At the transition-state theory on HSE06-D3(BJ)//r²SCAN+rVV10 level, the reaction O-H* + Hf(NO3)4 → O-Hf(NO3)3* + HNO3 at a full inhibitor layer of acetic acid (bound by AcOH + OH* → C2H3O2* + H2O; 3.4 per nm²), less one molecule per cell, on amorphous SiO₂ surface with an OH density of 4.1 nm⁻² (1.45 nm² cell, gas at 10 Pa) (remark: not checked against measurements; one patch of a glass that a learned potential made; the slab has a lower form; with estimated vibrations) shows an Arrhenius activation energy Ea with the adsorbed state as initial state, T = 250 °C of 0.76 eV, a log10 of the rate constant from the adsorbed state in s⁻¹ at 250 °C of 5.8, a log10(k_−1/s⁻¹) for the reverse step at 250 °C of 12.8 and a log10 of the reactive sticking coefficient at 250 °C of -2.3.